Relaxed structures from a DFT study of these cases:
- interstitial H in CoSi2 (Fm-3m)
- a neutral Co vacancy in CoSi2 (Fm-3m)
- H trapped at a vacancy of Co in CoSi2 (Fm-3m)
- a neutral Si vacancy in CoSi2 (Fm-3m)
- H trapped at a vacancy of Si in CoSi2 (Fm-3m)
- H migration by the interstitial mechanism in CoSi2 (Fm-3m)

They can include metastable forms, forms that only their symmetry keeps from distorting, and reference structures, such as a clean host or a free molecule. Many lattices were held, and may come from another functional. Learned potentials proposed many of the starting structures, and made any amorphous part.

A supercell (64 Co, 1 H and 128 Si atoms), relaxed in r2SCAN:
193
Lattice="0 10.6274 10.6274 10.6274 0 10.6274 10.6274 10.6274 0" pbc="T T T"
Co 0.001 0.002 0.001
Co 7.974 7.974 0.001
Si 1.325 1.339 1.325
Si 4.06 3.965 1.257
Si 6.65 6.642 1.328
Si 9.302 9.303 1.331
Co 2.657 0.023 2.657
H 2.662 3.744 2.66
Co 2.657 5.199 2.657
Co 5.302 7.947 2.657
Co 10.632 7.976 2.657
Co 7.964 10.623 2.657
Si 3.993 1.339 3.992
Si 6.664 3.991 3.991
Si 3.983 6.612 3.983
Si 6.647 6.639 3.987
Si 9.305 6.648 3.987
Si 6.637 9.291 3.982
Si 9.298 9.3 3.983
Si 11.96 9.309 3.985
Si 9.292 11.953 3.988
Si 11.949 11.964 3.988
Si 1.256 3.965 4.06
Si 4.059 3.961 4.059
Co 5.313 0.002 5.313
Co 5.334 5.322 5.334
Co 10.629 5.315 5.312
Co 2.658 7.947 5.302
Co 7.974 7.974 5.313
Co 13.284 7.976 5.31
Co 5.31 10.62 5.31
Co 10.628 10.631 5.313
Co 7.965 13.282 5.315
Co 13.285 13.289 5.333
Si 6.645 1.33 6.644
Si 6.649 3.977 6.649
Si 9.302 3.989 6.643
Si 3.987 6.639 6.647
Si 9.299 6.641 6.64
Si 11.957 6.648 6.639
Si 3.982 9.291 6.637
Si 6.639 9.297 6.639
Si 9.301 9.305 6.643
Si 11.955 9.3 6.639
Si 14.613 9.302 6.643
Si 14.613 11.95 6.649
Si 6.641 11.951 6.641
Si 9.297 11.956 6.641
Si 3.991 3.99 6.664
Si 1.328 6.642 6.65
Si 6.653 6.654 6.652
Si 11.956 11.954 6.652
Si 9.294 14.609 6.651
Si 11.951 14.615 6.66
Co 7.971 5.314 7.971
Co 0.001 7.974 7.974
Co 5.313 7.974 7.974
Co 10.628 7.975 7.967
Co 15.94 7.973 7.967
Co 2.657 10.623 7.964
Co 7.971 10.627 7.971
Co 13.284 10.622 7.978
Co 5.315 13.282 7.965
Co 10.626 13.282 7.976
Co 15.943 13.28 7.977
Co 7.971 15.941 7.971
Co 13.285 15.944 7.978
Si 9.3 1.33 9.3
Si 6.643 3.989 9.302
Si 9.29 3.978 9.29
Si 11.954 3.991 9.281
Si 3.987 6.648 9.305
Si 6.64 6.641 9.299
Si 11.951 6.639 9.291
Si 14.617 6.642 9.294
Si 9.292 6.654 9.292
Si 1.331 9.303 9.301
Si 3.983 9.3 9.298
Si 6.643 9.304 9.301
Si 9.298 9.297 9.298
Si 11.962 9.29 9.307
Si 14.606 9.287 9.304
Si 17.27 9.299 9.302
Si 17.265 11.946 9.3
Si 3.988 11.954 9.293
Si 6.641 11.956 9.297
Si 9.303 11.951 9.303
Si 11.954 11.95 9.302
Si 14.615 11.953 9.305
Si 6.651 14.609 9.294
Si 9.299 14.613 9.299
Si 11.958 14.613 9.307
Si 14.611 14.609 9.303
Si 9.302 17.272 9.302
Si 11.955 17.272 9.302
Co 5.312 5.315 10.629
Co 10.607 5.322 10.607
Co 13.284 7.946 10.639
Co 2.657 7.976 10.632
Co 7.967 7.975 10.628
Co 5.313 10.631 10.628
Co 10.631 10.62 10.631
Co 15.937 10.618 10.631
Co 7.977 13.282 10.626
Co 13.284 13.281 10.63
Co 18.592 13.281 10.626
Co 10.629 15.943 10.629
Si 11.88 3.962 11.88
Si 3.988 11.964 11.95
Si 9.281 3.991 11.954
Si 6.639 6.648 11.957
Si 9.291 6.639 11.951
Si 11.962 6.612 11.963
Si 14.606 6.609 11.96
Si 3.985 9.309 11.96
Si 6.639 9.3 11.955
Si 9.307 9.29 11.962
Si 11.956 9.286 11.956
Si 14.613 9.289 11.959
Si 17.261 9.287 11.96
Si 14.61 11.948 11.956
Si 19.916 11.95 11.953
Si 6.652 11.954 11.956
Si 9.302 11.95 11.954
Si 11.959 11.952 11.959
Si 17.267 11.953 11.957
Si 6.66 14.615 11.951
Si 9.307 14.613 11.958
Si 11.955 14.61 11.955
Si 14.614 14.613 11.958
Si 17.262 14.609 11.954
Si 9.302 17.272 11.955
Si 11.959 17.273 11.959
Si 14.61 17.27 11.956
Si 11.957 19.933 11.957
Co 10.639 7.946 13.284
Co 5.31 7.976 13.284
Co 7.978 10.622 13.284
Co 13.284 10.617 13.284
Co 5.333 13.289 13.285
Co 10.63 13.281 13.284
Co 15.938 13.281 13.284
Co 21.236 13.289 13.284
Co 7.978 15.944 13.285
Co 13.284 15.941 13.284
Co 18.591 15.944 13.284
Si 9.295 6.642 14.617
Si 11.96 6.609 14.606
Si 6.643 9.302 14.613
Si 9.304 9.287 14.606
Si 11.959 9.289 14.613
Si 14.61 9.287 14.61
Si 6.649 11.95 14.613
Si 11.956 11.948 14.61
Si 9.305 11.953 14.615
Si 14.613 11.952 14.612
Si 17.263 11.951 14.612
Si 9.304 14.609 14.611
Si 11.958 14.613 14.614
Si 14.611 14.61 14.611
Si 17.265 14.613 14.614
Si 19.906 14.615 14.614
Si 11.956 17.27 14.61
Si 14.613 17.273 14.613
Si 17.264 17.272 14.61
Si 14.608 19.932 14.609
Co 7.967 7.973 15.94
Co 10.631 10.618 15.937
Co 7.977 13.28 15.943
Co 13.284 13.281 15.938
Co 15.94 15.943 15.94
Co 21.236 15.949 15.96
Si 9.302 9.299 17.27
Si 11.96 9.287 17.261
Si 9.301 11.946 17.265
Si 11.957 11.953 17.267
Si 14.612 11.951 17.264
Si 11.954 14.609 17.262
Si 14.614 14.613 17.265
Si 17.267 14.613 17.267
Si 14.61 17.272 17.264
Si 17.27 17.271 17.27
Si 19.917 17.277 17.276
Si 17.268 19.927 17.268
Co 7.971 10.625 18.598
Co 10.626 13.281 18.592
Co 13.284 15.944 18.591
Si 11.953 11.95 19.917
Si 14.614 14.615 19.906
Si 17.276 17.277 19.917
Si 19.926 19.927 19.926
Co 13.284 13.289 21.236
Co 15.96 15.95 21.236

A supercell (64 Co, 1 H and 128 Si atoms), relaxed in r2SCAN:
193
Lattice="0 10.6274 10.6274 10.6274 0 10.6274 10.6274 10.6274 0" pbc="T T T"
Co 5.296 5.305 0.007
Co 2.566 2.654 0.09
Si 1.33 1.025 1.33
H 1.331 2.656 1.335
Si 6.634 6.638 1.335
Si 9.287 9.264 1.335
Si 3.976 4.003 1.354
Co 0.093 2.658 2.567
Co 5.301 2.657 2.664
Co 7.961 5.306 2.661
Co 7.99 10.636 2.65
Si 9.339 11.975 3.949
Si 3.985 1.31 3.985
Si 1.355 4.003 3.976
Si 3.982 4.004 3.982
Si 6.637 3.985 3.993
Si 6.642 6.647 3.984
Si 9.29 6.63 3.998
Si 4.008 6.68 4.008
Si 6.655 9.317 3.988
Si 9.301 9.291 3.982
Si 11.953 9.265 4.001
Si 11.979 11.937 3.972
Co 2.664 2.656 5.302
Co 7.969 2.657 5.316
Co 5.317 5.321 5.318
Co 10.625 5.306 5.324
Co 7.969 7.977 5.316
Co 10.634 10.636 5.296
Co 7.996 13.283 5.289
Si 6.644 1.328 6.644
Si 3.992 3.984 6.637
Si 6.64 3.985 6.641
Si 1.334 6.638 6.634
Si 3.983 6.647 6.642
Si 9.298 6.646 6.639
Si 6.644 6.651 6.644
Si 6.64 9.307 6.641
Si 9.3 9.316 6.633
Si 11.959 9.303 6.63
Si 14.614 9.294 6.646
Si 6.644 11.978 6.644
Si 9.303 11.954 6.632
Si 11.961 11.962 6.634
Si 14.616 11.956 6.634
Si 9.306 14.615 6.635
Si 11.958 14.606 6.631
Si 9.296 3.985 6.65
Si 11.954 6.637 6.655
Si 3.988 9.317 6.655
Co 5.316 2.656 7.969
Co 10.621 2.657 7.985
Co 2.66 5.306 7.961
Co 7.967 5.32 7.967
Co 13.279 5.304 7.99
Co 5.316 7.976 7.969
Co 10.625 7.991 7.959
Co 2.65 10.636 7.99
Co 7.966 10.64 7.966
Co 13.287 10.634 7.961
Co 5.289 13.283 7.996
Co 10.628 13.284 7.963
Co 7.966 15.927 7.966
Co 10.625 18.576 7.958
Si 9.303 1.31 9.303
Si 6.65 3.985 9.296
Si 9.299 4.003 9.3
Si 11.934 4.004 9.314
Si 3.997 6.63 9.29
Si 6.639 6.646 9.298
Si 14.612 6.649 9.304
Si 9.28 6.679 9.28
Si 11.959 6.675 9.284
Si 1.334 9.264 9.287
Si 3.981 9.292 9.301
Si 6.633 9.317 9.3
Si 9.292 9.311 9.293
Si 11.955 9.318 9.293
Si 14.622 9.311 9.287
Si 17.27 9.293 9.301
Si 3.949 11.974 9.339
Si 6.632 11.953 9.303
Si 9.297 11.965 9.297
Si 11.956 11.958 9.292
Si 14.616 11.959 9.299
Si 17.275 11.956 9.293
Si 6.635 14.615 9.306
Si 9.294 14.603 9.294
Si 11.96 14.61 9.295
Si 14.613 14.609 9.296
Si 11.952 17.249 9.29
Si 9.296 17.256 9.296
Co 7.984 2.656 10.621
Co 5.323 5.306 10.625
Co 10.607 5.39 10.608
Co 7.958 7.992 10.626
Co 13.295 8.003 10.616
Co 5.296 10.636 10.634
Co 10.624 10.637 10.624
Co 15.952 10.635 10.624
Co 7.963 13.284 10.628
Co 13.285 13.284 10.627
Co 10.624 15.929 10.624
Co 7.959 18.575 10.625
Co 13.295 18.565 10.617
Co 10.608 21.178 10.609
Si 9.312 4.004 11.934
Si 19.939 11.938 11.93
Si 11.957 4.288 11.954
Si 6.654 6.637 11.954
Si 9.284 6.676 11.96
Si 14.626 6.676 11.95
Si 11.957 6.752 11.958
Si 4.001 9.265 11.953
Si 6.63 9.303 11.959
Si 9.292 9.319 11.956
Si 11.955 9.328 11.955
Si 14.623 9.319 11.959
Si 17.279 9.303 11.95
Si 3.971 11.937 11.979
Si 6.634 11.962 11.961
Si 9.292 11.958 11.956
Si 11.957 11.962 11.957
Si 14.617 11.957 11.952
Si 17.281 11.962 11.954
Si 6.632 14.606 11.958
Si 9.294 14.61 11.96
Si 11.954 14.605 11.955
Si 14.62 14.609 11.955
Si 17.277 14.606 11.95
Si 9.29 17.248 11.953
Si 11.958 17.24 11.958
Si 14.619 17.249 11.957
Si 11.954 19.816 11.955
Co 7.99 5.303 13.279
Co 13.303 5.391 13.304
Co 10.616 8.004 13.296
Co 15.954 7.993 13.287
Co 7.961 10.635 13.287
Co 13.288 10.638 13.288
Co 10.626 13.283 13.286
Co 15.949 13.284 13.284
Co 13.288 15.929 13.289
Co 10.617 18.564 13.296
Co 15.954 18.576 13.287
Co 13.305 21.177 13.305
Si 9.303 6.649 14.612
Si 11.95 6.677 14.626
Si 6.646 9.294 14.614
Si 9.286 9.311 14.623
Si 11.959 9.319 14.623
Si 14.616 9.311 14.616
Si 6.634 11.956 14.616
Si 9.299 11.959 14.616
Si 11.952 11.957 14.618
Si 14.618 11.964 14.618
Si 17.277 11.953 14.607
Si 9.296 14.609 14.613
Si 11.955 14.609 14.621
Si 14.615 14.603 14.615
Si 17.28 14.614 14.609
Si 19.963 14.593 14.575
Si 11.957 17.249 14.62
Si 14.62 17.256 14.62
Si 17.279 17.251 14.613
Si 14.632 19.888 14.632
Co 10.634 5.305 15.922
Co 15.945 10.64 15.946
Co 13.284 13.284 15.949
Co 15.947 15.927 15.947
Co 18.595 18.591 15.944
Co 15.944 21.248 15.944
Co 13.287 7.993 15.954
Co 10.624 10.635 15.952
Co 13.287 18.576 15.954
Si 9.3 9.294 17.27
Si 11.95 9.303 17.279
Si 9.292 11.956 17.276
Si 11.954 11.961 17.281
Si 14.606 11.953 17.277
Si 11.951 14.606 17.278
Si 14.609 14.614 17.281
Si 17.268 14.588 17.269
Si 14.612 17.251 17.279
Si 17.272 17.261 17.272
Si 19.924 17.25 17.258
Si 17.268 19.918 17.269
Co 15.943 18.591 18.596
Co 18.595 21.248 18.595
Si 11.929 11.937 19.938
Si 17.258 17.25 19.924
Si 19.904 19.888 19.905
Si 14.575 14.593 19.963

A supercell (63 Co, 1 H and 128 Si atoms), relaxed in r2SCAN:
192
Lattice="0 10.6274 10.6274 10.6274 0 10.6274 10.6274 10.6274 0" pbc="T T T"
Co 2.62 2.621 0
Co 5.297 5.298 0
Co 7.939 7.939 -0.001
H 9.988 9.993 0.005
Si 1.3 1.301 1.302
Si 3.969 3.97 1.324
Si 6.625 6.625 1.337
Si 9.242 9.242 1.335
Co 2.637 0.011 2.641
Co 0.011 2.638 2.641
Co 5.311 2.657 2.66
Co 2.656 5.311 2.66
Co 7.971 5.31 2.662
Co 5.31 7.971 2.662
Si 3.985 1.326 3.988
Si 1.325 3.985 3.989
Si 3.985 3.985 3.989
Si 6.645 3.982 3.989
Si 3.981 6.645 3.989
Si 6.641 6.642 3.984
Si 9.313 6.657 3.968
Si 6.656 9.313 3.968
Si 9.298 9.299 3.997
Si 11.96 9.299 3.997
Si 9.298 11.96 3.997
Si 11.963 11.963 4.001
Co 5.319 0 5.32
Co 2.661 2.661 5.319
Co 7.969 2.655 5.322
Co -0.001 5.32 5.32
Co 5.317 5.317 5.311
Co 10.627 5.32 5.307
Co 2.654 7.97 5.322
Co 7.974 7.975 5.305
Co 5.319 10.627 5.307
Co 10.626 10.627 5.312
Si 3.99 3.99 6.648
Si 6.637 3.987 6.639
Si 9.312 3.984 6.646
Si 3.987 6.638 6.639
Si 6.648 6.648 6.641
Si 9.297 6.644 6.637
Si 11.957 6.646 6.642
Si 3.983 9.312 6.646
Si 6.643 9.297 6.637
Si 9.3 9.3 6.645
Si 11.955 9.296 6.64
Si 14.61 9.3 6.642
Si 6.645 11.957 6.642
Si 9.296 11.955 6.64
Si 11.959 11.959 6.643
Si 14.612 11.955 6.644
Si 9.3 14.611 6.643
Si 11.955 14.612 6.644
Si 6.657 1.318 6.66
Si 1.317 6.657 6.661
Co 5.317 2.657 7.972
Co 2.656 5.318 7.972
Co 7.971 5.313 7.967
Co 5.313 7.972 7.967
Co 10.627 7.971 7.969
Co 15.937 7.971 7.965
Co 7.971 10.628 7.969
Co 13.282 10.627 7.969
Co 18.641 10.63 8.028
Co 10.627 13.282 7.97
Co 7.97 15.937 7.965
Co 10.629 18.642 8.028
Si 9.299 1.373 9.279
Si 6.651 3.983 9.307
Si 9.297 4.003 9.289
Si 11.962 3.996 9.298
Si 6.642 6.643 9.294
Si 9.3 6.646 9.299
Si 11.954 6.641 9.294
Si 14.609 6.642 9.299
Si 3.982 6.651 9.307
Si 1.373 9.3 9.28
Si 4.002 9.298 9.289
Si 6.646 9.301 9.299
Si 9.297 9.297 9.298
Si 11.956 9.3 9.301
Si 14.604 9.295 9.295
Si 17.247 9.29 9.304
Si 3.996 11.962 9.298
Si 6.641 11.955 9.295
Si 9.3 11.956 9.301
Si 11.953 11.954 9.298
Si 14.61 11.959 9.298
Si 17.249 11.96 9.301
Si 6.641 14.61 9.299
Si 9.294 14.604 9.295
Si 11.958 14.611 9.298
Si 14.611 14.612 9.296
Si 9.289 17.247 9.305
Si 11.96 17.25 9.301
Co 8.001 2.634 10.627
Co 5.316 5.316 10.627
Co 10.628 5.315 10.627
Co 2.634 8.002 10.627
Co 7.969 7.969 10.627
Co 13.28 7.97 10.628
Co 5.315 10.629 10.627
Co 10.627 10.627 10.628
Co 15.936 10.626 10.627
Co 7.97 13.281 10.628
Co 13.285 13.286 10.627
Co 10.625 15.937 10.627
Si 17.244 9.286 11.95
Si 17.276 14.608 11.946
Si 9.285 17.245 11.949
Si 14.607 17.276 11.946
Si 9.301 4.004 11.966
Si 11.959 3.995 11.959
Si 6.645 6.645 11.961
Si 9.297 6.645 11.956
Si 11.958 6.644 11.961
Si 14.606 6.639 11.956
Si 4.004 9.302 11.966
Si 6.644 9.297 11.956
Si 9.299 9.3 11.958
Si 11.953 9.297 11.954
Si 14.607 9.298 11.96
Si 3.995 11.96 11.959
Si 6.643 11.958 11.96
Si 9.296 11.953 11.954
Si 11.957 11.958 11.957
Si 14.607 11.955 11.956
Si 17.251 11.964 11.953
Si 19.924 11.999 11.976
Si 6.638 14.607 11.956
Si 9.298 14.608 11.96
Si 11.954 14.608 11.956
Si 14.615 14.615 11.957
Si 11.963 17.252 11.953
Si 12.001 19.925 11.975
Co 18.641 10.63 13.226
Co 10.629 18.641 13.226
Co 7.972 5.313 13.286
Co 5.313 7.972 13.286
Co 10.628 7.971 13.286
Co 7.97 10.628 13.286
Co 13.281 10.628 13.286
Co 10.627 13.282 13.286
Co 15.944 13.285 13.283
Co 13.285 15.945 13.283
Si 9.299 6.646 14.618
Si 11.955 6.643 14.612
Si 6.646 9.299 14.618
Si 9.296 9.297 14.61
Si 11.958 9.299 14.615
Si 14.606 9.297 14.613
Si 17.281 11.942 14.595
Si 6.642 11.955 14.612
Si 9.298 11.959 14.615
Si 11.955 11.955 14.613
Si 14.616 11.958 14.611
Si 9.297 14.607 14.613
Si 11.957 14.616 14.611
Si 14.615 14.615 14.609
Si 17.268 14.619 14.615
Si 19.936 14.608 14.609
Si 11.941 17.282 14.595
Si 14.618 17.269 14.615
Si 17.272 17.273 14.612
Si 14.608 19.937 14.608
Co 7.974 7.975 15.949
Co 10.627 10.627 15.943
Co 13.288 13.289 15.936
Co 18.597 13.283 15.933
Co 15.944 15.945 15.945
Co 13.282 18.597 15.933
Si 9.301 9.302 17.258
Si 11.956 9.295 17.257
Si 14.609 11.95 17.266
Si 9.295 11.957 17.257
Si 11.966 11.966 17.255
Si 11.949 14.61 17.266
Si 14.616 14.616 17.267
Si 17.269 14.605 17.267
Si 14.605 17.269 17.267
Si 17.274 17.274 17.272
Si 19.937 17.281 17.286
Si 17.28 19.938 17.286
Co 13.265 10.639 18.614
Co 10.638 13.265 18.614
Co 15.937 13.283 18.596
Co 13.282 15.938 18.596
Si 14.594 14.595 19.931
Si 17.249 17.249 19.918
Si 19.868 19.868 19.918
Si 11.923 11.922 19.956

A supercell (64 Co, 1 H and 127 Si atoms), relaxed in r2SCAN:
192
Lattice="0 10.6274 10.6274 10.6274 0 10.6274 10.6274 10.6274 0" pbc="T T T"
Co 5.293 5.295 0.001
Co 0.119 0.106 0.107
Co 2.586 2.581 0.077
H 0.271 1.326 1.325
Si 3.974 3.973 1.342
Si 6.645 6.646 1.315
Si 9.32 9.318 1.338
Co 2.58 0.082 2.576
Co 0.119 2.549 2.55
Co 5.33 2.667 2.667
Co 2.667 5.332 2.67
Co 10.62 7.955 2.662
Si 3.973 1.342 3.972
Si 1.338 3.965 3.965
Si 3.993 3.993 3.993
Si 6.651 3.996 3.996
Si 6.641 6.642 3.978
Si 9.294 6.639 3.992
Si 3.996 6.651 3.996
Si 6.64 9.298 3.989
Si 9.295 9.293 3.987
Si 11.948 9.317 3.967
Si 9.32 11.948 3.966
Si 11.971 11.951 4.049
Co 5.292 0.001 5.294
Co 2.667 2.669 5.332
Co -0.001 5.288 5.288
Co 5.322 5.322 5.322
Co 10.632 5.315 5.315
Co 7.968 7.97 5.317
Co 13.282 7.993 5.289
Co 10.62 10.621 5.327
Co 7.997 13.283 5.283
Si 6.645 1.314 6.646
Si 6.641 3.978 6.642
Si 9.295 3.992 6.639
Si 1.313 6.643 6.644
Si 3.978 6.641 6.641
Si 6.649 6.644 6.644
Si 9.302 6.64 6.64
Si 11.972 6.643 6.642
Si 3.994 9.293 6.637
Si 6.641 9.305 6.64
Si 9.294 9.295 6.649
Si 11.957 9.295 6.644
Si 14.613 9.3 6.638
Si 6.645 11.973 6.64
Si 9.296 11.957 6.644
Si 11.958 11.96 6.648
Si 14.614 11.954 6.645
Si 9.299 14.615 6.639
Si 11.952 14.613 6.644
Si 3.997 3.996 6.651
Co 10.62 2.662 7.956
Co 7.968 5.316 7.97
Co 13.282 5.29 7.992
Co 5.321 7.965 7.965
Co 10.632 7.969 7.969
Co 2.665 10.616 7.954
Co 7.969 10.634 7.969
Co 13.284 10.625 7.97
Co 18.623 10.627 7.999
Co 5.292 13.284 7.99
Co 10.624 13.287 7.971
Co 15.943 13.278 7.972
Co 13.278 15.943 7.97
Co 10.625 18.622 7.995
Si 9.32 1.337 9.318
Si 6.64 3.989 9.298
Si 9.295 3.987 9.293
Si 11.948 3.969 9.315
Si 3.994 6.636 9.293
Si 6.641 6.639 9.305
Si 9.295 6.649 9.295
Si 11.957 6.643 9.295
Si 14.613 6.638 9.3
Si 1.335 9.321 9.322
Si 3.99 9.29 9.29
Si 6.65 9.293 9.293
Si 9.294 9.294 9.294
Si 11.958 9.3 9.301
Si 14.611 9.293 9.293
Si 17.27 9.299 9.3
Si 3.971 11.947 9.314
Si 6.643 11.957 9.295
Si 9.3 11.96 9.301
Si 11.952 11.953 9.297
Si 14.612 11.956 9.3
Si 17.264 11.951 9.297
Si 6.638 14.614 9.3
Si 9.293 14.613 9.296
Si 11.955 14.615 9.301
Si 14.613 14.613 9.296
Si 9.299 17.273 9.3
Si 11.949 17.265 9.295
Co 10.62 5.327 10.621
Co 2.665 7.954 10.616
Co 7.969 7.969 10.634
Co 13.284 7.969 10.626
Co 18.623 7.999 10.627
Co 5.328 10.618 10.618
Co 10.625 10.626 10.626
Co 15.935 10.622 10.622
Co 7.969 13.285 10.626
Co 13.282 13.284 10.626
Co 18.589 13.283 10.627
Co 10.623 15.942 10.624
Co 15.943 15.941 10.633
Si 9.321 3.966 11.948
Si 3.97 9.315 11.947
Si 11.972 4.048 11.951
Si 6.645 6.64 11.974
Si 9.296 6.643 11.957
Si 11.958 6.648 11.96
Si 14.614 6.644 11.954
Si 6.643 9.295 11.957
Si 9.3 9.3 11.96
Si 11.952 9.296 11.953
Si 14.612 9.3 11.956
Si 17.263 9.296 11.952
Si 4.037 11.957 11.955
Si 6.644 11.958 11.959
Si 9.295 11.953 11.953
Si 11.954 11.956 11.957
Si 14.606 11.951 11.951
Si 17.235 11.956 11.957
Si 19.823 11.953 11.954
Si 6.644 14.614 11.953
Si 9.3 14.614 11.955
Si 11.949 14.611 11.951
Si 14.611 14.614 11.957
Si 17.264 14.609 11.954
Si 9.295 17.265 11.951
Si 11.957 17.265 11.955
Si 14.612 17.264 11.954
Si 11.968 19.865 11.959
Co 10.624 7.97 13.287
Co 15.943 7.971 13.279
Co 7.969 10.625 13.285
Co 13.282 10.626 13.284
Co 18.589 10.626 13.283
Co 10.625 13.284 13.284
Co 15.934 13.287 13.287
Co 7.97 15.943 13.279
Co 13.283 15.94 13.283
Co 18.625 15.91 13.283
Co 15.918 18.618 13.284
Si 9.299 6.639 14.615
Si 11.951 6.643 14.614
Si 6.638 9.3 14.615
Si 9.293 9.296 14.613
Si 11.955 9.301 14.615
Si 14.613 9.296 14.613
Si 6.644 11.953 14.614
Si 9.3 11.955 14.615
Si 11.949 11.95 14.612
Si 14.611 11.956 14.615
Si 17.264 11.954 14.61
Si 9.294 14.613 14.614
Si 11.957 14.613 14.614
Si 14.608 14.613 14.613
Si 17.271 14.613 14.613
Si 19.986 14.553 14.553
Si 11.954 17.264 14.612
Si 14.612 17.273 14.613
Si 17.27 17.265 14.597
Si 14.562 19.979 14.56
Co 13.278 7.97 15.944
Co 10.623 10.624 15.942
Co 15.943 10.633 15.941
Co 7.97 13.278 15.944
Co 13.283 13.283 15.94
Co 15.94 15.941 15.941
Co 18.595 18.597 15.941
Si 9.298 9.3 17.274
Si 11.949 9.295 17.266
Si 9.295 11.951 17.266
Si 11.957 11.954 17.266
Si 14.612 11.954 17.265
Si 11.954 14.612 17.265
Si 14.612 14.613 17.273
Si 17.271 14.597 17.265
Si 14.597 17.268 17.267
Si 17.269 17.269 17.269
Si 19.936 17.267 17.267
Si 17.269 19.938 17.27
Co 18.596 15.941 18.597
Co 15.94 18.595 18.595
Si 11.969 11.96 19.867
Si 17.27 17.271 19.938
Si 14.564 14.562 19.977
Si 19.983 19.983 19.983
